Computed values

Ti$_2$Zn (No. 194)
functional: DFT (PBEsol)
density: 5.74 g cm⁻³
density of states at the Fermi energy: 1.54 per eV per atom

HHfNO (No. 62)
functional: r2SCAN+D4
density: 9.34 g cm⁻³

AuBiS$_2$ (No. 11)
functional: r2SCAN+rVV10
density: 6.91 g cm⁻³
energy relative to the most stable decomposition products: 85 meV atom⁻¹
E$_{coh}$ per atom: 3.35 eV per atom

CrF$_6$Ni (No. 148)
functional: r2SCAN meta-GGA
density: 4.09 g cm⁻³
energy relative to the most stable decomposition products: -49 meV atom⁻¹
E$_{coh}$ per atom: 4.25 eV per atom

BaBiNa (No. 189)
functional: r2SCAN meta-GGA
density: 5.49 g cm⁻³
energy relative to the most stable decomposition products: -92 meV atom⁻¹
E$_{coh}$ per atom: 2.77 eV per atom

Y(OH)F2·H2O (Pnma)
functional: r2SCAN+rVV10
density: 3.76 g cm⁻³

TlCuThSe3 (Cmcm)
functional: DFT (PBE)
density: 7.18 g cm⁻³
energy relative to the most stable decomposition products: -62 meV atom⁻¹
E$_{coh}$ per atom: 4.36 eV per atom

Ni$_3$Sn (No. 194)
functional: DFT (PBE)
density: 9.41 g cm⁻³
energy relative to the most stable decomposition products: -16 meV atom⁻¹
E$_{coh}$ per atom: 4.53 eV per atom
density of states at the Fermi energy: 0.55 per eV per atom

inverse spinel Mn2FeO4 (Imma)
functional: r2SCAN+U
density: 4.88 g cm⁻³
energy relative to the most stable decomposition products: 17 meV atom⁻¹

B$_2$FeO$_6$Sn (No. 148)
functional: r2SCAN+U
density: 4.92 g cm⁻³
energy relative to the most stable decomposition products: -24 meV atom⁻¹

Tl2Si2Te5 (C2/c)
functional: r2SCAN+rVV10
density: 5.93 g cm⁻³
energy relative to the most stable decomposition products: 39 meV atom⁻¹
E$_{coh}$ per atom: 3.15 eV per atom

BrN$_3$S$_4$ (No. 63)
functional: r2SCAN+D4
density: 2.31 g cm⁻³
energy relative to the most stable decomposition products: 423 meV atom⁻¹

RbIO4 (I41/a)
functional: r2SCAN+rVV10
density: 4.17 g cm⁻³
energy relative to the most stable decomposition products: 102 meV atom⁻¹
E$_{coh}$ per atom: 3.08 eV per atom
measured: density = 3.918 g/cm³ (tetragonal H0_4)

LaPSe$_3$Th (No. 7)
functional: r2SCAN+rVV10
density: 7.12 g cm⁻³
E$_{coh}$ per atom: 5.54 eV per atom
density of states at the Fermi energy: 0.055 per eV per atom

TiMnFe2Co4 (I4/mmm)
functional: r2SCAN meta-GGA
density: 7.80 g cm⁻³
energy relative to the most stable decomposition products: 17 meV atom⁻¹
E$_{coh}$ per atom: 4.80 eV per atom
density of states at the Fermi energy: 0.23 per eV per atom

SrNi4ZnSi3 (Cmcm)
functional: r2SCAN meta-GGA
density: 5.97 g cm⁻³
energy relative to the most stable decomposition products: 33 meV atom⁻¹
E$_{coh}$ per atom: 4.48 eV per atom
density of states at the Fermi energy: 0.55 per eV per atom

Ba$_2$PtSn (No. 63)
functional: HSE06 hybrid DFT
density: 7.17 g cm⁻³

LuMnRu2 (Fm-3m)
functional: r2SCAN meta-GGA
density: 11.36 g cm⁻³
E$_{coh}$ per atom: 5.21 eV per atom
density of states at the Fermi energy: 0.751 per eV per atom

HfTaCo6Be2B2 (P6/mmm)
functional: r2SCAN meta-GGA
density: 10.06 g cm⁻³
energy relative to the most stable decomposition products: 75 meV atom⁻¹
E$_{coh}$ per atom: 5.53 eV per atom
density of states at the Fermi energy: 0.48 per eV per atom

MnSeO4·H2O (C2/c)
functional: r2SCAN+U+rVV10
density: 3.55 g cm⁻³
energy relative to the most stable decomposition products: 30 meV atom⁻¹
measured: density = 3.48 g/cm³ (kieserite type, X-ray density)

Bi$_2$CoHfO$_6$ (No. 14)
functional: r2SCAN+U
density: 9.60 g cm⁻³
energy relative to the most stable decomposition products: 57 meV atom⁻¹

CoFe$_4$Ir$_3$ (No. 123)
functional: r2SCAN meta-GGA
density: 13.73 g cm⁻³
energy relative to the most stable decomposition products: 31 meV atom⁻¹
E$_{coh}$ per atom: 5.77 eV per atom
density of states at the Fermi energy: 0.43 per eV per atom

NaTi2VSe4 (P-3m1)
functional: r2SCAN+rVV10
density: 5.09 g cm⁻³
energy relative to the most stable decomposition products: 43 meV atom⁻¹
E$_{coh}$ per atom: 4.59 eV per atom

Ac$_2$K$_2$S$_5$Zn (No. 156)
functional: r2SCAN+rVV10
density: 4.41 g cm⁻³
energy relative to the most stable decomposition products: 91 meV atom⁻¹
E$_{coh}$ per atom: 4.52 eV per atom